Simulation summary

## CaAc2InN (P4/mmm)
r²SCAN+rVV10 results
ε_1 at 633 nm: 5.2
dielectric loss factor ε″ at 633 nm wavelength: 16

## YMgZnIn (F-43m)
DFT (r2SCAN) results
ε_1 at 633 nm: 7.1
dielectric loss factor ε″ at 633 nm wavelength: 26

## BaRh2Si (Pmmn)
DFT (r2SCAN) results
ε_1 at 633 nm: 3.9
dielectric loss factor ε″ at 633 nm wavelength: 18

## YbCo2Al8 (Pbam)
DFT (r2SCAN) results
ε_1 at 633 nm: 4.7
dielectric loss factor ε″ at 633 nm wavelength: 26

## MgCu4Al3 (P4/mmm)
DFT (r2SCAN) results
ε_1 at 633 nm: -12
dielectric loss factor ε″ at 633 nm wavelength: 39

## Pd5ZnIn4 (P4/mmm)
DFT (r2SCAN) results
ε_1 at 633 nm: -5.8
dielectric loss factor ε″ at 633 nm wavelength: 4.3

## Sr2ZnAl3 (Cm)
DFT (r2SCAN) results
ε_1 at 633 nm: 5.9
dielectric loss factor ε″ at 633 nm wavelength: 29

## NdCu2Si2 (I4/mmm)
DFT (r2SCAN) results
ε_1 at 633 nm: 0.46
dielectric loss factor ε″ at 633 nm wavelength: 20

## SrPd2As2 (I4/mmm)
DFT (r2SCAN) results
ε_1 at 633 nm: -1.2
dielectric loss factor ε″ at 633 nm wavelength: 13

## KBaAg2Te4 (I4mm)
r²SCAN+rVV10 results
ε_1 at 633 nm: 1.6
dielectric loss factor ε″ at 633 nm wavelength: 0.80

## La2ScIr4Ga3 (P-4m2)
DFT (r2SCAN) results
ε_1 at 633 nm: 4.7
dielectric loss factor ε″ at 633 nm wavelength: 19

## Ca2IrB10 (Pbam)
DFT (r2SCAN) results
ε_1 at 633 nm: 10
dielectric loss factor ε″ at 633 nm wavelength: 8.3